Relaxed structures from a DFT study of these cases:
- a 2-atom Au cluster on W(110), with half a layer of O in threefold hollows (2×1)
- a single Au adatom on W(110), with half a layer of O in threefold hollows (2×1)
- a 3-atom Au cluster on W(110), with half a layer of O in threefold hollows (2×1)
- a 4-atom Au cluster on W(110), with half a layer of O in threefold hollows (2×1)
- a 5-atom Au cluster on W(110), with half a layer of O in threefold hollows (2×1)
- a 6-atom Au cluster on W(110), with half a layer of O in threefold hollows (2×1)

They can include metastable forms and reference structures, such as a clean host or a free molecule. Learned potentials proposed many of the starting structures, and made any amorphous part.

A slab (Au3O8W64), relaxed in RPBE with the first 32 atoms held:
75
Lattice="10.9511 0 0 -3.6504 10.3248 0 0 0 26.4" pbc="T T F"
W 0.913 1.291 2
W 3.65 1.291 2
W 6.388 1.291 2
W 9.126 1.291 2
W 0 3.872 2
W 2.738 3.872 2
W 5.476 3.872 2
W 8.213 3.872 2
W -0.913 6.453 2
W 1.825 6.453 2
W 4.563 6.453 2
W 7.301 6.453 2
W -1.825 9.034 2
W 0.913 9.034 2
W 3.65 9.034 2
W 6.388 9.034 2
W 0 0 4.235
W 2.738 0 4.235
W 5.476 0 4.235
W 8.213 0 4.235
W -0.913 2.581 4.235
W 1.825 2.581 4.235
W 4.563 2.581 4.235
W 7.301 2.581 4.235
W -1.825 5.162 4.235
W 0.913 5.162 4.235
W 3.65 5.162 4.235
W 6.388 5.162 4.235
W -2.738 7.744 4.235
W 0 7.744 4.235
W 2.738 7.744 4.235
W 5.476 7.744 4.235
W 3.63 1.301 6.474
W 6.386 1.288 6.526
W 9.113 1.302 6.545
W 2.719 3.888 6.479
W 5.472 3.877 6.537
W 8.203 3.883 6.534
W -0.925 6.471 6.537
W 1.808 6.466 6.475
W 4.556 6.453 6.533
W 7.283 6.465 6.527
W 0.893 9.044 6.471
W 3.647 9.035 6.532
W 6.373 9.046 6.548
W 0.893 1.306 6.556
W -0.011 3.883 6.551
W -1.844 9.048 6.552
W 5.363 0.089 8.695
W 4.45 2.669 8.707
W 3.551 5.259 8.714
W 2.636 7.834 8.706
W 1.838 2.56 8.766
W 7.264 2.566 8.827
W 9.948 2.651 8.846
W 0.922 5.143 8.769
W 6.382 5.147 8.825
W 9.021 5.269 8.787
W 0.016 7.723 8.762
W 5.46 7.721 8.843
W 8.133 7.792 8.823
W -0.897 10.303 8.764
W 4.529 10.312 8.842
W 10.852 0.086 8.861
O 6.719 0.881 9.985
O 1.475 0.953 10.008
O 0.551 3.538 10.001
O 5.796 3.475 9.976
O 4.944 6.032 9.999
O -0.415 6.11 9.988
O 3.994 8.617 9.99
O -1.305 8.669 9.989
Au 8.601 3.676 11.069
Au 6.864 8.707 11.098
Au 9.574 1.034 11.2

A slab (Au3O8W64), relaxed in PBEsol with the first 32 atoms held:
75
Lattice="10.9511 0 0 -3.6504 10.3248 0 0 0 26.4" pbc="T T F"
W 0.913 1.291 2
W 3.65 1.291 2
W 6.388 1.291 2
W 9.126 1.291 2
W 0 3.872 2
W 2.738 3.872 2
W 5.476 3.872 2
W 8.213 3.872 2
W -0.913 6.453 2
W 1.825 6.453 2
W 4.563 6.453 2
W 7.301 6.453 2
W -1.825 9.034 2
W 0.913 9.034 2
W 3.65 9.034 2
W 6.388 9.034 2
W 0 0 4.235
W 2.738 0 4.235
W 5.476 0 4.235
W 8.213 0 4.235
W -0.913 2.581 4.235
W 1.825 2.581 4.235
W 4.563 2.581 4.235
W 7.301 2.581 4.235
W -1.825 5.162 4.235
W 0.913 5.162 4.235
W 3.65 5.162 4.235
W 6.388 5.162 4.235
W -2.738 7.744 4.235
W 0 7.744 4.235
W 2.738 7.744 4.235
W 5.476 7.744 4.235
W 3.631 1.301 6.426
W 2.721 3.889 6.429
W 1.808 6.467 6.426
W 0.893 9.044 6.423
W 0.894 1.312 6.485
W 6.384 1.286 6.467
W 9.111 1.303 6.481
W -0.011 3.89 6.484
W 5.472 3.876 6.481
W 8.203 3.886 6.478
W -0.926 6.478 6.476
W 4.554 6.451 6.473
W 7.282 6.464 6.47
W 3.645 9.033 6.473
W 6.373 9.046 6.489
W -1.846 9.051 6.492
W 5.363 0.087 8.601
W 4.453 2.671 8.611
W 3.556 5.26 8.616
W 2.635 7.834 8.609
W 10.863 0.113 8.721
W 1.837 2.561 8.657
W 7.258 2.552 8.71
W 9.962 2.663 8.711
W 0.921 5.144 8.663
W 6.388 5.139 8.718
W 9.028 5.294 8.679
W 0.011 7.723 8.661
W 5.454 7.707 8.724
W 8.136 7.794 8.713
W -0.899 10.3 8.662
W 4.525 10.302 8.722
O 6.735 0.875 9.844
O 5.817 3.473 9.837
O -0.413 6.106 9.849
O 4.008 8.613 9.845
O -1.324 8.664 9.848
O 1.463 0.95 9.86
O 0.54 3.531 9.851
O 4.959 6.031 9.856
Au 8.607 3.653 10.842
Au 6.819 8.808 10.859
Au 9.548 1.069 10.963

A slab (Au3O8W64), relaxed in RPBE with the first 32 atoms held:
75
Lattice="10.9511 0 0 -3.6504 10.3248 0 0 0 26.4" pbc="T T F"
W 0.913 1.291 2
W 3.65 1.291 2
W 6.388 1.291 2
W 9.126 1.291 2
W 0 3.872 2
W 2.738 3.872 2
W 5.476 3.872 2
W 8.213 3.872 2
W -0.913 6.453 2
W 1.825 6.453 2
W 4.563 6.453 2
W 7.301 6.453 2
W -1.825 9.034 2
W 0.913 9.034 2
W 3.65 9.034 2
W 6.388 9.034 2
W 0 0 4.235
W 2.738 0 4.235
W 5.476 0 4.235
W 8.213 0 4.235
W -0.913 2.581 4.235
W 1.825 2.581 4.235
W 4.563 2.581 4.235
W 7.301 2.581 4.235
W -1.825 5.162 4.235
W 0.913 5.162 4.235
W 3.65 5.162 4.235
W 6.388 5.162 4.235
W -2.738 7.744 4.235
W 0 7.744 4.235
W 2.738 7.744 4.235
W 5.476 7.744 4.235
W 3.628 1.298 6.479
W 6.381 1.29 6.527
W 9.109 1.304 6.548
W 2.719 3.889 6.491
W 5.471 3.878 6.543
W 8.199 3.883 6.531
W -0.912 6.471 6.529
W 1.806 6.467 6.488
W 4.557 6.458 6.547
W 7.287 6.462 6.517
W -1.845 9.047 6.545
W 0.894 9.046 6.478
W 3.639 9.036 6.532
W 6.365 9.049 6.524
W 0.891 1.304 6.556
W -0.016 3.886 6.557
W 5.37 0.088 8.706
W 4.441 2.661 8.713
W 3.551 5.257 8.736
W 2.637 7.841 8.723
W 10.855 0.066 8.831
W 1.832 2.566 8.775
W 7.253 2.566 8.82
W 9.938 2.672 8.833
W 0.919 5.152 8.784
W 6.394 5.154 8.831
W 9.027 5.255 8.782
W 0 7.722 8.776
W 5.473 7.728 8.817
W 8.109 7.828 8.754
W -0.907 10.306 8.775
W 4.545 10.307 8.848
O 1.424 0.931 9.996
O 6.723 0.89 9.989
O 0.535 3.538 10.003
O 5.78 3.486 9.973
O -0.43 6.117 9.996
O 4.964 6.078 9.991
O 4.038 8.61 9.999
O -1.402 8.66 9.971
Au 9.574 0.983 11.093
Au 8.57 3.741 11.059
Au 9.026 2.376 13.337

A slab (Au3O8W64), relaxed in PBEsol with the first 32 atoms held:
75
Lattice="10.9511 0 0 -3.6504 10.3248 0 0 0 26.4" pbc="T T F"
W 0.913 1.291 2
W 3.65 1.291 2
W 6.388 1.291 2
W 9.126 1.291 2
W 0 3.872 2
W 2.738 3.872 2
W 5.476 3.872 2
W 8.213 3.872 2
W -0.913 6.453 2
W 1.825 6.453 2
W 4.563 6.453 2
W 7.301 6.453 2
W -1.825 9.034 2
W 0.913 9.034 2
W 3.65 9.034 2
W 6.388 9.034 2
W 0 0 4.235
W 2.738 0 4.235
W 5.476 0 4.235
W 8.213 0 4.235
W -0.913 2.581 4.235
W 1.825 2.581 4.235
W 4.563 2.581 4.235
W 7.301 2.581 4.235
W -1.825 5.162 4.235
W 0.913 5.162 4.235
W 3.65 5.162 4.235
W 6.388 5.162 4.235
W -2.738 7.744 4.235
W 0 7.744 4.235
W 2.738 7.744 4.235
W 5.476 7.744 4.235
W 3.628 1.299 6.429
W 2.721 3.889 6.44
W 1.808 6.467 6.436
W 0.894 9.048 6.428
W 0.891 1.306 6.492
W 6.379 1.29 6.466
W 9.109 1.304 6.485
W -0.016 3.891 6.489
W 5.47 3.88 6.485
W 8.198 3.885 6.472
W -0.913 6.476 6.466
W 4.557 6.458 6.487
W 7.287 6.463 6.46
W 3.637 9.035 6.471
W 6.365 9.048 6.466
W -1.846 9.051 6.484
W 5.372 0.089 8.607
W 4.443 2.662 8.616
W 3.557 5.258 8.636
W 2.642 7.841 8.62
W 10.86 0.069 8.712
W 1.831 2.563 8.67
W 7.247 2.556 8.698
W 9.949 2.689 8.698
W 6.4 5.148 8.721
W 0.919 5.15 8.674
W 9.036 5.275 8.666
W 0.001 7.722 8.667
W 5.477 7.721 8.703
W 8.115 7.837 8.65
W -0.909 10.304 8.67
W 4.54 10.297 8.726
O 1.409 0.924 9.849
O 6.744 0.888 9.843
O 5.804 3.483 9.83
O 4.973 6.074 9.845
O -1.393 8.659 9.828
O 0.523 3.53 9.854
O -0.429 6.111 9.85
O 4.054 8.61 9.851
Au 8.566 3.735 10.837
Au 9.55 1.038 10.87
Au 8.988 2.387 13.045

A slab (Au4O8W64), relaxed in r2SCAN+rVV10 with the first 32 atoms held:
76
Lattice="10.9511 0 0 -3.6504 10.3248 0 0 0 26.4" pbc="T T F"
W 0.913 1.291 2
W 3.65 1.291 2
W 6.388 1.291 2
W 9.126 1.291 2
W 0 3.872 2
W 2.738 3.872 2
W 5.476 3.872 2
W 8.213 3.872 2
W -0.913 6.453 2
W 1.825 6.453 2
W 4.563 6.453 2
W 7.301 6.453 2
W -1.825 9.034 2
W 0.913 9.034 2
W 3.65 9.034 2
W 6.388 9.034 2
W 0 0 4.235
W 2.738 0 4.235
W 5.476 0 4.235
W 8.213 0 4.235
W -0.913 2.581 4.235
W 1.825 2.581 4.235
W 4.563 2.581 4.235
W 7.301 2.581 4.235
W -1.825 5.162 4.235
W 0.913 5.162 4.235
W 3.65 5.162 4.235
W 6.388 5.162 4.235
W -2.738 7.744 4.235
W 0 7.744 4.235
W 2.738 7.744 4.235
W 5.476 7.744 4.235
W 9.106 1.305 6.438
W 8.188 3.882 6.434
W 7.284 6.464 6.436
W 6.375 9.053 6.43
W 0.903 1.292 6.483
W 3.635 1.299 6.486
W 6.372 1.312 6.499
W -0.003 3.877 6.492
W 2.726 3.881 6.497
W 5.458 3.883 6.515
W -0.916 6.448 6.483
W 1.81 6.466 6.481
W 4.553 6.473 6.496
W -1.828 9.04 6.491
W 0.904 9.046 6.491
W 3.636 9.05 6.506
W 10.853 0.088 8.629
W 9.923 2.662 8.631
W 8.993 5.238 8.618
W 8.119 7.837 8.63
W 5.358 0.103 8.727
W 1.803 2.537 8.741
W 7.305 2.554 8.693
W 0.888 5.145 8.733
W 6.417 5.132 8.704
W 3.544 5.285 8.695
W -0.021 7.719 8.734
W 5.518 7.744 8.661
W 2.671 7.778 8.724
W -0.916 10.3 8.736
W 4.58 10.315 8.689
W 4.47 2.609 8.755
O 1.299 0.868 9.875
O 6.877 0.94 9.877
O 0.337 3.458 9.854
O 5.954 3.503 9.877
O -0.589 6.016 9.894
O 5.176 6.171 9.928
O -1.462 8.636 9.863
O 4.206 8.689 9.862
Au 3.101 3.7 10.878
Au 1.404 8.653 10.915
Au 3.384 6.417 11.347
Au 0.957 5.924 11.7

A slab (Au4O8W64), relaxed in r2SCAN+rVV10 with the first 32 atoms held:
76
Lattice="10.9511 0 0 -3.6504 10.3248 0 0 0 26.4" pbc="T T F"
W 0.913 1.291 2
W 3.65 1.291 2
W 6.388 1.291 2
W 9.126 1.291 2
W 0 3.872 2
W 2.738 3.872 2
W 5.476 3.872 2
W 8.213 3.872 2
W -0.913 6.453 2
W 1.825 6.453 2
W 4.563 6.453 2
W 7.301 6.453 2
W -1.825 9.034 2
W 0.913 9.034 2
W 3.65 9.034 2
W 6.388 9.034 2
W 0 0 4.235
W 2.738 0 4.235
W 5.476 0 4.235
W 8.213 0 4.235
W -0.913 2.581 4.235
W 1.825 2.581 4.235
W 4.563 2.581 4.235
W 7.301 2.581 4.235
W -1.825 5.162 4.235
W 0.913 5.162 4.235
W 3.65 5.162 4.235
W 6.388 5.162 4.235
W -2.738 7.744 4.235
W 0 7.744 4.235
W 2.738 7.744 4.235
W 5.476 7.744 4.235
W 9.101 1.301 6.434
W 8.197 3.883 6.435
W 7.288 6.472 6.429
W 6.368 9.048 6.437
W 0.91 1.295 6.492
W 3.639 1.301 6.498
W 6.371 1.302 6.516
W -0.003 3.866 6.484
W 2.722 3.885 6.48
W 5.465 3.893 6.496
W -0.914 6.459 6.491
W 1.817 6.465 6.491
W 4.55 6.468 6.505
W -1.834 9.035 6.483
W 0.897 9.043 6.486
W 3.633 9.055 6.501
W 10.834 0.078 8.63
W 9.906 2.658 8.617
W 9.035 5.255 8.63
W 8.115 7.833 8.628
W 1.802 2.565 8.736
W 7.331 2.551 8.703
W 4.459 2.709 8.692
W 0.894 5.138 8.737
W 3.586 5.196 8.724
W 6.434 5.165 8.659
W -0.004 7.719 8.736
W 5.491 7.734 8.688
W 2.618 7.847 8.727
W -0.935 10.281 8.74
W 4.566 10.298 8.694
W 5.38 0.03 8.759
O 1.244 0.872 9.854
O 6.865 0.924 9.879
O 0.322 3.435 9.898
O 6.092 3.593 9.926
O -0.548 6.056 9.865
O 5.123 6.108 9.863
O -1.439 8.614 9.874
O 4.136 8.685 9.878
Au 3.991 1.151 10.876
Au 2.325 6.055 10.922
Au 4.317 3.872 11.362
Au 1.906 3.264 11.652

A slab (Au4O8W64), relaxed in r2SCAN+rVV10 with the first 32 atoms held:
76
Lattice="10.9511 0 0 -3.6504 10.3248 0 0 0 26.4" pbc="T T F"
W 0.913 1.291 2
W 3.65 1.291 2
W 6.388 1.291 2
W 9.126 1.291 2
W 0 3.872 2
W 2.738 3.872 2
W 5.476 3.872 2
W 8.213 3.872 2
W -0.913 6.453 2
W 1.825 6.453 2
W 4.563 6.453 2
W 7.301 6.453 2
W -1.825 9.034 2
W 0.913 9.034 2
W 3.65 9.034 2
W 6.388 9.034 2
W 0 0 4.235
W 2.738 0 4.235
W 5.476 0 4.235
W 8.213 0 4.235
W -0.913 2.581 4.235
W 1.825 2.581 4.235
W 4.563 2.581 4.235
W 7.301 2.581 4.235
W -1.825 5.162 4.235
W 0.913 5.162 4.235
W 3.65 5.162 4.235
W 6.388 5.162 4.235
W -2.738 7.744 4.235
W 0 7.744 4.235
W 2.738 7.744 4.235
W 5.476 7.744 4.235
W 3.633 1.302 6.437
W 2.72 3.887 6.442
W 1.809 6.462 6.439
W 0.898 9.045 6.434
W 0.899 1.309 6.502
W 6.384 1.289 6.48
W 9.113 1.301 6.49
W -0.014 3.89 6.505
W 5.47 3.879 6.495
W 8.2 3.886 6.483
W -0.919 6.48 6.484
W 4.554 6.452 6.488
W 7.284 6.465 6.48
W 3.644 9.032 6.484
W 6.376 9.046 6.499
W -1.84 9.051 6.503
W 5.372 0.084 8.623
W 4.451 2.659 8.634
W 3.555 5.253 8.645
W 2.641 7.834 8.631
W 1.843 2.557 8.687
W 7.266 2.557 8.725
W 9.956 2.656 8.716
W 0.93 5.14 8.698
W 6.396 5.141 8.741
W 9.024 5.279 8.693
W 0.021 7.717 8.683
W 8.138 7.789 8.73
W -0.894 10.3 8.687
W 4.537 10.307 8.746
W 10.847 0.101 8.755
W 5.469 7.71 8.75
O 1.45 0.945 9.883
O 6.739 0.893 9.865
O 0.509 3.517 9.869
O 5.803 3.478 9.851
O 4.952 6.035 9.879
O -0.423 6.101 9.873
O 4.013 8.617 9.867
O -1.32 8.665 9.865
Au 8.59 3.714 10.869
Au 6.858 8.741 10.91
Au 9.538 1.035 10.987
Au 8.934 2.419 13.137

A slab (Au4O8W64), relaxed in RPBE with the first 32 atoms held:
76
Lattice="10.9511 0 0 -3.6504 10.3248 0 0 0 26.4" pbc="T T F"
W 0.913 1.291 2
W 3.65 1.291 2
W 6.388 1.291 2
W 9.126 1.291 2
W 0 3.872 2
W 2.738 3.872 2
W 5.476 3.872 2
W 8.213 3.872 2
W -0.913 6.453 2
W 1.825 6.453 2
W 4.563 6.453 2
W 7.301 6.453 2
W -1.825 9.034 2
W 0.913 9.034 2
W 3.65 9.034 2
W 6.388 9.034 2
W 0 0 4.235
W 2.738 0 4.235
W 5.476 0 4.235
W 8.213 0 4.235
W -0.913 2.581 4.235
W 1.825 2.581 4.235
W 4.563 2.581 4.235
W 7.301 2.581 4.235
W -1.825 5.162 4.235
W 0.913 5.162 4.235
W 3.65 5.162 4.235
W 6.388 5.162 4.235
W -2.738 7.744 4.235
W 0 7.744 4.235
W 2.738 7.744 4.235
W 5.476 7.744 4.235
W 0.905 1.292 6.535
W 3.634 1.304 6.53
W 6.379 1.313 6.532
W 9.108 1.301 6.477
W -0.004 3.872 6.532
W 5.459 3.886 6.548
W 8.197 3.883 6.471
W -0.916 6.451 6.525
W 1.813 6.464 6.545
W 7.281 6.465 6.474
W -1.829 9.041 6.54
W 0.9 9.048 6.533
W 6.368 9.05 6.479
W 2.724 3.885 6.553
W 4.544 6.466 6.554
W 3.635 9.049 6.555
W 10.85 0.096 8.72
W 9.937 2.675 8.709
W 9.017 5.253 8.695
W 8.096 7.827 8.707
W 5.37 0.108 8.79
W 1.808 2.561 8.85
W 4.483 2.636 8.821
W 7.314 2.56 8.76
W 6.397 5.145 8.762
W 0.879 5.155 8.847
W -0.043 7.732 8.822
W 5.483 7.725 8.767
W 2.648 7.823 8.825
W -0.919 10.313 8.829
W 4.572 10.31 8.775
W 3.543 5.256 8.872
O 1.288 0.873 10.003
O 6.885 0.95 9.995
O 0.338 3.458 9.995
O 5.997 3.511 9.987
O -0.583 6.055 9.986
O 5.121 6.121 10.011
O -1.518 8.641 9.972
O 4.176 8.695 9.994
Au 3.223 3.529 11.096
Au 1.282 8.891 11.052
Au 2.241 6.197 11.178
Au 1.612 7.588 13.397

A slab (Au4O8W64), relaxed in PBEsol with the first 32 atoms held:
76
Lattice="10.9511 0 0 -3.6504 10.3248 0 0 0 26.4" pbc="T T F"
W 0.913 1.291 2
W 3.65 1.291 2
W 6.388 1.291 2
W 9.126 1.291 2
W 0 3.872 2
W 2.738 3.872 2
W 5.476 3.872 2
W 8.213 3.872 2
W -0.913 6.453 2
W 1.825 6.453 2
W 4.563 6.453 2
W 7.301 6.453 2
W -1.825 9.034 2
W 0.913 9.034 2
W 3.65 9.034 2
W 6.388 9.034 2
W 0 0 4.235
W 2.738 0 4.235
W 5.476 0 4.235
W 8.213 0 4.235
W -0.913 2.581 4.235
W 1.825 2.581 4.235
W 4.563 2.581 4.235
W 7.301 2.581 4.235
W -1.825 5.162 4.235
W 0.913 5.162 4.235
W 3.65 5.162 4.235
W 6.388 5.162 4.235
W -2.738 7.744 4.235
W 0 7.744 4.235
W 2.738 7.744 4.235
W 5.476 7.744 4.235
W 9.104 1.307 6.425
W 8.185 3.883 6.424
W 7.283 6.466 6.425
W 6.375 9.056 6.416
W 0.902 1.292 6.468
W 3.633 1.3 6.476
W 6.368 1.312 6.485
W -0.005 3.877 6.478
W 2.724 3.882 6.489
W 5.453 3.883 6.502
W -0.916 6.447 6.472
W 1.808 6.467 6.473
W 4.551 6.474 6.481
W -1.827 9.04 6.478
W 0.904 9.047 6.484
W 3.635 9.051 6.491
W 10.854 0.096 8.607
W 9.916 2.665 8.607
W 8.988 5.243 8.598
W 5.513 7.754 8.632
W 8.12 7.845 8.606
W 5.36 0.112 8.71
W 1.787 2.537 8.717
W 4.466 2.621 8.737
W 7.29 2.561 8.668
W 0.882 5.147 8.717
W 6.409 5.14 8.682
W 3.551 5.297 8.672
W -0.029 7.72 8.718
W 2.682 7.788 8.708
W -0.924 10.301 8.712
W 4.57 10.324 8.66
O 0.329 3.449 9.832
O -1.458 8.639 9.845
O 4.222 8.703 9.841
O 1.301 0.869 9.854
O 6.881 0.947 9.855
O 5.953 3.509 9.858
O -0.599 6.013 9.882
O 5.209 6.195 9.918
Au 3.068 3.741 10.831
Au 1.415 8.649 10.882
Au 3.416 6.439 11.294
Au 0.992 5.914 11.563

A slab (Au4O8W64), relaxed in RPBE with the first 32 atoms held:
76
Lattice="10.9511 0 0 -3.6504 10.3248 0 0 0 26.4" pbc="T T F"
W 0.913 1.291 2
W 3.65 1.291 2
W 6.388 1.291 2
W 9.126 1.291 2
W 0 3.872 2
W 2.738 3.872 2
W 5.476 3.872 2
W 8.213 3.872 2
W -0.913 6.453 2
W 1.825 6.453 2
W 4.563 6.453 2
W 7.301 6.453 2
W -1.825 9.034 2
W 0.913 9.034 2
W 3.65 9.034 2
W 6.388 9.034 2
W 0 0 4.235
W 2.738 0 4.235
W 5.476 0 4.235
W 8.213 0 4.235
W -0.913 2.581 4.235
W 1.825 2.581 4.235
W 4.563 2.581 4.235
W 7.301 2.581 4.235
W -1.825 5.162 4.235
W 0.913 5.162 4.235
W 3.65 5.162 4.235
W 6.388 5.162 4.235
W -2.738 7.744 4.235
W 0 7.744 4.235
W 2.738 7.744 4.235
W 5.476 7.744 4.235
W 3.629 1.303 6.474
W 6.384 1.289 6.526
W 9.112 1.301 6.547
W 2.717 3.887 6.479
W 5.47 3.878 6.539
W 8.199 3.885 6.533
W -0.923 6.475 6.532
W 1.806 6.463 6.476
W 4.555 6.454 6.534
W 7.283 6.466 6.531
W -1.843 9.049 6.55
W 0.894 9.046 6.471
W 3.644 9.034 6.531
W 0.893 1.304 6.555
W -0.017 3.885 6.554
W 6.373 9.047 6.553
W 5.366 0.09 8.697
W 4.444 2.664 8.707
W 3.548 5.259 8.718
W 2.635 7.839 8.707
W 1.831 2.562 8.767
W 7.257 2.57 8.823
W 9.947 2.66 8.826
W 0.919 5.147 8.775
W 6.379 5.151 8.829
W 9.019 5.268 8.79
W 0.011 7.723 8.76
W 5.457 7.724 8.849
W 8.131 7.798 8.821
W -0.905 10.307 8.765
W 4.528 10.318 8.848
W 10.841 0.091 8.873
O 6.715 0.894 9.989
O 1.466 0.959 10.012
O 0.526 3.532 9.995
O 5.781 3.479 9.971
O 4.935 6.034 10.002
O -0.418 6.111 9.994
O 3.988 8.618 9.995
O -1.304 8.675 9.988
Au 8.585 3.723 11.053
Au 6.872 8.683 11.097
Au 9.541 1.027 11.181
Au 8.948 2.436 13.4

A slab (Au4O8W64), relaxed in PBEsol with the first 32 atoms held:
76
Lattice="10.9511 0 0 -3.6504 10.3248 0 0 0 26.4" pbc="T T F"
W 0.913 1.291 2
W 3.65 1.291 2
W 6.388 1.291 2
W 9.126 1.291 2
W 0 3.872 2
W 2.738 3.872 2
W 5.476 3.872 2
W 8.213 3.872 2
W -0.913 6.453 2
W 1.825 6.453 2
W 4.563 6.453 2
W 7.301 6.453 2
W -1.825 9.034 2
W 0.913 9.034 2
W 3.65 9.034 2
W 6.388 9.034 2
W 0 0 4.235
W 2.738 0 4.235
W 5.476 0 4.235
W 8.213 0 4.235
W -0.913 2.581 4.235
W 1.825 2.581 4.235
W 4.563 2.581 4.235
W 7.301 2.581 4.235
W -1.825 5.162 4.235
W 0.913 5.162 4.235
W 3.65 5.162 4.235
W 6.388 5.162 4.235
W -2.738 7.744 4.235
W 0 7.744 4.235
W 2.738 7.744 4.235
W 5.476 7.744 4.235
W 3.632 1.303 6.427
W 2.721 3.889 6.428
W 1.808 6.463 6.428
W 0.896 9.046 6.423
W 0.896 1.311 6.486
W 6.384 1.288 6.467
W 9.111 1.302 6.482
W -0.015 3.892 6.488
W 5.471 3.878 6.481
W 8.201 3.887 6.474
W -0.922 6.48 6.471
W 4.554 6.452 6.473
W 7.284 6.466 6.471
W 3.643 9.032 6.47
W 6.375 9.047 6.49
W -1.842 9.052 6.488
W 5.371 0.091 8.603
W 4.45 2.667 8.611
W 3.554 5.259 8.621
W 2.639 7.839 8.609
W 10.856 0.113 8.733
W 1.832 2.563 8.661
W 7.26 2.562 8.702
W 9.963 2.67 8.694
W 0.921 5.146 8.67
W 6.388 5.145 8.715
W 9.028 5.286 8.68
W 0.01 7.722 8.658
W 5.458 7.711 8.725
W 8.139 7.797 8.708
W -0.905 10.303 8.66
W 4.531 10.309 8.725
O 6.743 0.895 9.839
O 0.517 3.524 9.85
O 5.811 3.479 9.827
O 4.014 8.617 9.845
O -1.318 8.668 9.844
O 1.458 0.953 9.862
O 4.955 6.036 9.854
O -0.416 6.106 9.854
Au 8.602 3.698 10.837
Au 6.839 8.773 10.861
Au 9.535 1.048 10.951
Au 8.968 2.427 13.108

A slab (Au5O8W64), relaxed in r2SCAN+rVV10 with the first 32 atoms held:
77
Lattice="10.9511 0 0 -3.6504 10.3248 0 0 0 26.4" pbc="T T F"
W 0.913 1.291 2
W 3.65 1.291 2
W 6.388 1.291 2
W 9.126 1.291 2
W 0 3.872 2
W 2.738 3.872 2
W 5.476 3.872 2
W 8.213 3.872 2
W -0.913 6.453 2
W 1.825 6.453 2
W 4.563 6.453 2
W 7.301 6.453 2
W -1.825 9.034 2
W 0.913 9.034 2
W 3.65 9.034 2
W 6.388 9.034 2
W 0 0 4.235
W 2.738 0 4.235
W 5.476 0 4.235
W 8.213 0 4.235
W -0.913 2.581 4.235
W 1.825 2.581 4.235
W 4.563 2.581 4.235
W 7.301 2.581 4.235
W -1.825 5.162 4.235
W 0.913 5.162 4.235
W 3.65 5.162 4.235
W 6.388 5.162 4.235
W -2.738 7.744 4.235
W 0 7.744 4.235
W 2.738 7.744 4.235
W 5.476 7.744 4.235
W 9.112 1.302 6.437
W 8.197 3.882 6.433
W 7.279 6.462 6.436
W 6.37 9.047 6.445
W 0.902 1.288 6.49
W 3.632 1.302 6.481
W 6.383 1.316 6.481
W -0.008 3.87 6.483
W 2.723 3.879 6.499
W 5.46 3.886 6.501
W -0.919 6.454 6.483
W 1.809 6.468 6.495
W 4.54 6.473 6.51
W -1.831 9.041 6.497
W 0.898 9.048 6.486
W 3.642 9.058 6.496
W 10.86 0.093 8.65
W 9.944 2.663 8.631
W 9.013 5.239 8.62
W 8.099 7.816 8.637
W 5.379 0.112 8.682
W 4.48 2.642 8.733
W 7.317 2.553 8.684
W 0.874 5.136 8.733
W 6.401 5.134 8.687
W 3.55 5.234 8.742
W -0.029 7.716 8.742
W 5.49 7.717 8.694
W 2.643 7.843 8.725
W 4.577 10.301 8.692
W 1.823 2.545 8.757
W -0.9 10.296 8.752
O 1.304 0.87 9.887
O 6.876 0.938 9.868
O 0.363 3.461 9.867
O 5.977 3.503 9.868
O -0.577 6.044 9.86
O 5.082 6.099 9.874
O -1.512 8.63 9.859
O 4.169 8.684 9.876
Au 3.186 3.565 10.939
Au 2.239 6.254 10.899
Au 1.237 8.931 10.892
Au 1.613 7.523 13.127
Au 2.464 4.873 13.153

A slab (Au5O8W64), relaxed in RPBE with the first 32 atoms held:
77
Lattice="10.9511 0 0 -3.6504 10.3248 0 0 0 26.4" pbc="T T F"
W 0.913 1.291 2
W 3.65 1.291 2
W 6.388 1.291 2
W 9.126 1.291 2
W 0 3.872 2
W 2.738 3.872 2
W 5.476 3.872 2
W 8.213 3.872 2
W -0.913 6.453 2
W 1.825 6.453 2
W 4.563 6.453 2
W 7.301 6.453 2
W -1.825 9.034 2
W 0.913 9.034 2
W 3.65 9.034 2
W 6.388 9.034 2
W 0 0 4.235
W 2.738 0 4.235
W 5.476 0 4.235
W 8.213 0 4.235
W -0.913 2.581 4.235
W 1.825 2.581 4.235
W 4.563 2.581 4.235
W 7.301 2.581 4.235
W -1.825 5.162 4.235
W 0.913 5.162 4.235
W 3.65 5.162 4.235
W 6.388 5.162 4.235
W -2.738 7.744 4.235
W 0 7.744 4.235
W 2.738 7.744 4.235
W 5.476 7.744 4.235
W 0.903 1.29 6.534
W 3.632 1.305 6.531
W 6.38 1.312 6.528
W 9.109 1.303 6.476
W -0.007 3.872 6.529
W 5.456 3.886 6.55
W 8.195 3.884 6.472
W -0.917 6.455 6.53
W 1.81 6.468 6.549
W 7.277 6.463 6.472
W -1.829 9.041 6.54
W 0.899 9.047 6.536
W 6.368 9.048 6.48
W 3.639 9.053 6.547
W 2.721 3.883 6.553
W 4.536 6.471 6.562
W 10.854 0.1 8.722
W 9.94 2.671 8.708
W 9.008 5.246 8.695
W 8.092 7.823 8.707
W 5.374 0.106 8.777
W 4.476 2.647 8.826
W 7.309 2.561 8.76
W 6.392 5.144 8.764
W 0.868 5.152 8.834
W -0.039 7.73 8.837
W 5.48 7.724 8.774
W 2.637 7.839 8.837
W -0.915 10.311 8.836
W 4.569 10.308 8.771
W 1.814 2.562 8.851
W 3.544 5.234 8.858
O 1.289 0.873 10.006
O 6.884 0.951 9.988
O 0.345 3.466 9.99
O 5.994 3.516 9.988
O -0.599 6.051 9.983
O 5.101 6.113 10.006
O -1.533 8.638 9.972
O 4.188 8.7 10.006
Au 3.205 3.525 11.118
Au 2.251 6.243 11.102
Au 1.243 8.94 11.072
Au 2.615 4.864 13.426
Au 1.683 7.568 13.397
